{"formula": "tetragonal InZnNi2Pt2Sc2", "sg": "P-4m2, #115", "xc": "HISS", "B_0 [GPa]": 147}
{"formula": "tetragonal Ga2ZnAu3", "sg": "P4/mmm, #123", "xc": "PBEsol", "B_0 [GPa]": 117}
{"formula": "trigonal Pb2HgSn3S6", "sg": "P-31m, #162", "xc": "LDA", "mean density of states in a window of roughly ±0.4 eV centred on E_F [states/eV per atom]": 0.201, "highest zone-center phonon frequency of the computed cell [cm^-1]": 227.7}
{"formula": "triclinic PbSnCl2I2", "sg": "P-1, #2", "xc": "rVV10", "lowest ω_opt(Γ) (< 0 if imaginary) [cm^-1]": 25.94}
{"formula": "hcp Rh", "sg": "P63/mmc, #194", "xc": "PBEsol", "remark": "without LO-TO splitting", "highest phonon wavenumber at q = 0 (without LO–TO splitting) [cm^-1]": 255}
{"formula": "monoclinic ordered HfS1.5Te0.5", "sg": "Pm, #6", "xc": "rVV10", "lowest ω_opt(Γ) (< 0 if imaginary) [cm^-1]": 56.39}
{"formula": "Zr4CN2", "sg": "I4/mmm", "xc": "optB86b-vdW", "mean density of states in a window of roughly ±0.2 eV centred on E_F [states/eV per atom]": 0.524}
{"formula": "triclinic AlPS2Te2", "sg": "P1, #1", "xc": "LDA", "remark": "doubtful", "m_h* (harmonic average over directions) [m₀]": 0.771}
{"formula": "tetragonal NiRuMo2", "sg": "P4/mmm, #123", "xc": "PBEsol", "remark": "without LO-TO splitting", "highest phonon wavenumber at q = 0 (without LO–TO splitting) [cm^-1]": 240}
{"formula": "Zr5TaIr2", "sg": "P-4m2", "case": "on the lattice of Ti5TaIr2", "xc": "r2SCAN", "phonon-induced electrical resistivity parallel to the basal plane at room temperature [μΩ cm]": 37.96, "ρ_ph(300 K) along c [μΩ cm]": 36.00, "λ": 0.681, "electron mean free path (EMFP) at room temperature [nm]": 2.806}
{"formula": "monoclinic Ge2SnTeS3", "sg": "Cm, #8", "xc": "PET-OMAD-S (machine-learned potential)", "transverse wave speed c_T in a polycrystalline solid [km/s]": 2.000, "Debye temperature from elastic constants [K]": 230.4}
{"formula": "hexagonal AlAgZr", "sg": "P-6m2, #187", "xc": "PET-OMAD-S (machine-learned potential)", "stiffness matrix element C44 [GPa]": 54.07, "Poisson's ratio ν_H in the Hill approximation": 0.309, "v_L (polycrystal) [km/s]": 4.882, "transverse wave speed c_T in a polycrystalline solid [km/s]": 2.565, "Debye temperature from elastic constants [K]": 325.1}
{"formula": "tetragonal SnS3", "sg": "P4/mmm, #123", "xc": "PBEsol", "remark": "doubtful", "mean density of states in a window of roughly ±0.2 eV centred on E_F [states/eV per atom]": 0.603, "mean magnitude of the group velocity on the Fermi surface [10⁵ m/s]": 7.798}
{"formula": "MgSbO2F", "sg": "P21/m", "case": "+1% uniaxial strain along [001]", "xc": "r2SCAN+rVV10+SOC", "V/N [Å^3/atom]": 13.1}
{"formula": "tetragonal Bi2O2Se", "sg": "I4/mmm, #139", "case": "+3% equibiaxial strain in (100)", "xc": "PET-OMat-S (machine-learned potential)", "remark": "without LO-TO splitting", "highest phonon wavenumber at q = 0 (without LO–TO splitting) [cm^-1]": 402}
{"formula": "rhombohedral Al5In2As4P3", "sg": "R3m, #160", "case": "-0.5% equibiaxial strain in (0001)", "xc": "PBEsol", "V/N [Å^3/atom]": 23.0}
{"formula": "orthorhombic PbHgCu2S2Se2", "sg": "Fmm2, #42", "xc": "HSE06", "V/N [Å^3/atom]": 23.9}
{"formula": "monoclinic WCa3O6", "sg": "P21/c, #14", "xc": "PET-OMat-S (machine-learned potential)", "lowest ω_opt(Γ) (< 0 if imaginary) [cm^-1]": 78.89}
{"formula": "VN", "sg": "I4/mmm", "case": "on the lattice of FeN", "xc": "PBEsol", "mean density of states in a window of roughly ±0.4 eV centred on E_F [states/eV per atom]": 0.764, "highest zone-center phonon frequency of the computed cell [cm^-1]": 595.8}
{"formula": "cubic ordered Cd0.25Hg0.75S", "sg": "P-43m, #215", "xc": "PBEsol", "orientation-averaged phonon thermal conductivity at room temperature [W/m-K]": 1.261, "Tr(κ_L)/3 at room temperature with zero isotopic mass variance [W/m-K]": 1.269}
{"formula": "orthorhombic Ge2AlTaO6", "sg": "Pmm2, #25", "xc": "HSE06", "calculated band gap [eV]": 2.88}
{"formula": "Cs2RbMg3H9", "sg": "R-3m", "xc": "PBEsol", "V/N [Å^3/atom]": 15.6}
{"formula": "monoclinic Ga4SrSe7", "sg": "C2/c, #15", "xc": "RS-DDH", "calculated smallest valence-to-conduction band gap at the same k-point [eV]": 2.076}
{"formula": "ZnGa2SiAsP3", "sg": "Cm", "xc": "HISS", "highest zone-center phonon frequency of the computed cell [cm^-1]": 497.5, "E_mix (ref. ZnGa2SiAs4 and ZnGa2SiP4, both I-42m) [meV atom⁻¹]": 4.507}